Simulation summary

PON (phosphoryl nitride) [I212121, no. 24] was studied in r²SCAN+rVV10, where its shear modulus equals 60 GPa and its Young's modulus equals 135 GPa.

The (103) facet of AlZnMgNaTe4 [I-4, no. 82] was studied in r²SCAN, where its surface energy equals 0.36 J/m2.

Within r²SCAN+rVV10, GaNiF7 [Pmma, no. 51] is found to have a net moment of 0.00 μB/atom.

Within PBEsol, Hf5N4Te4 [P2/m, no. 10] is found to have a shear modulus of 52 GPa and a Young's modulus of 134 GPa.

Within r²SCAN, Ce2Sr6O9 [Cmcm, no. 63] is found to have a volume of 17.1 Å³/atom.

Within r²SCAN, K9BaO(CN2)4F [P2] is found to have an energy of formation of -0.94 eV/atom.

Within r²SCAN, ZrBaP2 [Pmmn, no. 59] is found to have a volume of 28.3 Å³/atom.

MgLi2GeSe4 [P21, no. 4] was studied in r²SCAN+rVV10, where its bulk modulus equals 35 GPa.

Within r²SCAN, CuMn5Sb3 [P4/nmm, no. 129] is found to have a bulk modulus of 50 GPa.

Within r²SCAN, Sn2Sr2BaO7 [P42/mnm, no. 136] is found to have a shear modulus of 72 GPa and a Young's modulus of 184 GPa.

Within r²SCAN, Ta5C4N [P63/mmc, no. 194] is found to have a volume of 11.1 Å³/atom.

AlBi7GeSi7O28 [P1, no. 1] was studied in B3LYP, where its calculated band gap equals 4.50 eV.

Zr9GeTe15 [P3m1, no. 156] was studied in r²SCAN, where its shear modulus equals 19 GPa and its Young's modulus equals 46 GPa.

Within G₀W₀@r²SCAN, before the exciton, trirutile magnesium antimonate is found to have a calculated band gap by G0W0, before the exciton of 3.99 eV.

Sb7Te [P3m1, no. 156] was studied in r²SCAN+rVV10, where its density equals 6.12 g/cm³, its energy above competing phases equals 114 meV/atom, its cohesive energy equals 2.67 eV/atom and its states at Fermi level equals 0.32 per eV per atom.

Within PBEsol, Ti2HfSbN2 [P63/mmc, no. 194] is found to have an energy of formation of -1.38 eV/atom.

NaTaN2 [P2/c] was studied in r²SCAN, where its energy of formation equals -1.12 eV/atom.

Within r²SCAN, ZnCu2Pt [P4/mmm, no. 123] is found to have a shear modulus of 73 GPa and a Young's modulus of 192 GPa.

Within r²SCAN, the (111) surface of ScIrTe [F-43m] is found to have a surface energy of 1.31 J/m2.

Within DD-r²SCANH with spin-orbit coupling, WBe3N4 [Pmn21, no. 31] is found to have a calculated band gap of 4.52 eV.

The (10-11) facet of CoRe3 [R-3m, no. 166] was studied in r²SCAN, where its surface energy equals 3.30 J/m2.

Au3CuHf8 [P4/mmm, no. 123] was studied in r²SCAN, where its volume equals 19.9 Å³/atom.

Within r²SCAN+U+rVV10, Mo2NiO7 [P-1, no. 2] is found to have a volume of 11.9 Å³/atom.

Mg6ScY [P-43m, no. 215] was studied in r²SCAN, where its volume equals 24.4 Å³/atom.